crystal, symmetry, system, theory, result
orthorhombic Ta₄MoWCo₁₀, "Fmmm, no. 69", -, MS-B86bl, DOS near E_F (about ±0.4 eV) 0.879 states/eV per atom; Ta₂WCo₅–Ta₂MoCo₅ mixing energy (Pmmm endmembers as reference) -0.389 meV/atom
orthorhombic plumbic oxide, "Pnma, no. 62", -, MS0, DOS near E_F (about ±0.4 eV) 0.625 states/eV per atom
monoclinic Co₃NiAg₂Al₁₅, "Cm, no. 8", -, r2SCAN, DOS near E_F (about ±0.4 eV) 0.371 states/eV per atom; DOS spin polarization near E_F -14.82 %; max. atomic spin moment m_s 1.008 μ_B
orthorhombic NbNiB₂, "Pnma, no. 62", "Al_Ni, 25% Al substitution", PBEsol, DOS near E_F (about ±0.4 eV) 0.306 states/eV per atom